Zr2Tl3LiS6 [C2/m] by r²SCAN -> quadrupole coupling size (Zr) 1.28 MHz, highest NQR line (Zr) 0.362 MHz
VMgRbCl6 [C2] by r2SCAN+U+rVV10 -> quadrupole coupling size (Mg) 0.811 MHz, highest NQR line (Mg) 0.226 MHz, field gradient Vzz (V) 7.06 ×10²¹ V/m², field gradient's asymmetry (V) 0.61, quadrupole coupling size (V) 8.87 MHz, highest NQR line (V) 1.83 MHz
GaZn2Ir4Hf [P4/mmm] by r²SCAN -> quadrupole coupling size (Ga) 0.814 MHz, highest NQR line (Ga) 0.407 MHz
TaCo3B2 [Imma] by r²SCAN -> quadrupole coupling size (B) 0.796 MHz, highest NQR line (B) 0.453 MHz
Rb3AsF6Cl2 [C2/m] by r²SCAN -> quadrupole coupling size (Cl) 3.70 MHz, highest NQR line (Cl) 1.86 MHz
In2Ir2Mg [Immm] by r²SCAN -> quadrupole coupling size (In) 191 MHz, highest NQR line (In) 31.8 MHz
KCoAu3C6N6 [P312] by r²SCAN -> quadrupole coupling size (N) 3.12 MHz, highest NQR line (N) 2.37 MHz
BaLiGe2 [Pnma] by r²SCAN -> quadrupole coupling size (Ba) 22.8 MHz, highest NQR line (Ba) 11.6 MHz
AlNiPd2 [I4/mmm] by r²SCAN -> quadrupole coupling size (Ni) 1.55 MHz, highest NQR line (Ni) 0.833 MHz, field gradient Vzz (Al) -0.43 ×10²¹ V/m², field gradient's asymmetry (Al) 0.17, quadrupole coupling size (Al) 1.53 MHz, highest NQR line (Al) 0.456 MHz
Ti2CaO5 [Pmmn] by r²SCAN -> quadrupole coupling size (Ti) 10.6 MHz, highest NQR line (Ti) 2.17 MHz
Ga4Au8La [I4/mmm] by r²SCAN -> quadrupole coupling size (Ga) 11.1 MHz, highest NQR line (Ga) 5.62 MHz
Al2Ga2Ca2Sr [R-3m] by r²SCAN -> quadrupole coupling size (Ca) 2.28 MHz, highest NQR line (Ca) 0.489 MHz, field gradient Vzz (Ga) 2.83 ×10²¹ V/m², field gradient's asymmetry (Ga) 0.00, quadrupole coupling size (Ga) 11.7 MHz, highest NQR line (Ga) 5.85 MHz
Pd4LaCaSi4 [P4/mmm] by r²SCAN -> quadrupole coupling size (La) 4.54 MHz, highest NQR line (La) 0.974 MHz, field gradient Vzz (Pd) 1.62 ×10²¹ V/m², field gradient's asymmetry (Pd) 0.43, quadrupole coupling size (Pd) 25.9 MHz, highest NQR line (Pd) 7.52 MHz
TaThLaN4 [I4mm] by r²SCAN -> quadrupole coupling size (Th) 2005 MHz, highest NQR line (Th) 601 MHz, field gradient Vzz (Ta) 24.3 ×10²¹ V/m², field gradient's asymmetry (Ta) 0.00, quadrupole coupling size (Ta) 1863 MHz, highest NQR line (Ta) 399 MHz
NaHSeO4 [P2_1/c] by r²SCAN -> quadrupole coupling size (H) 0.193 MHz, highest NQR line (H) 0.153 MHz, field gradient Vzz (Se) 10.7 ×10²¹ V/m², field gradient's asymmetry (Se) 0.21
NaCrCO7S [P2_1] by r2SCAN+U -> quadrupole coupling size (S) 1.57 MHz, highest NQR line (S) 0.786 MHz